Simulation summary

Compound & Symmetry & Theory & Result \\
\hline
Na2S2O5 & P21/c & r2SCAN meta-GGA & hole mass (along b) 32 m_e; hole mass (at 4° from [10−1]) 37 m_e \\
TiPb9O11 & P4 & r²SCAN+rVV10 & hole mass (in the ab plane) 2.2 m_e; hole mass (along c) 2.3 m_e \\
Sr2GeS8O28 & P21/c & r2SCAN meta-GGA & hole mass (along a) 4.3 m_e \\
WGaCoO6 & P42nm & r²SCAN+U & hole mass (in the ab plane) 3.0 m_e; hole mass (along c) 4.8 m_e \\
Li5CuO2S & P4/mmm & r2SCAN meta-GGA & hole mass (in the ab plane) 3.3 m_e; hole mass (along c) 1.2 m_e \\
NiMnO2(OH) & Cmc21 & r²SCAN+U & hole mass (along c) 1.1 m_e; hole mass (along a) 4.8 m_e; hole mass (along b) 26 m_e \\
Pb3O5Te & Cmc21 & r²SCAN+rVV10 & hole mass (along b) 1.8 m_e; hole mass (along a) 3.7 m_e; hole mass (along c) 7.7 m_e \\
Cu2YLaO2Se2 & P4mm & r2SCAN meta-GGA & hole mass (in the ab plane) 0.64 m_e; hole mass (along c) 3.0 m_e \\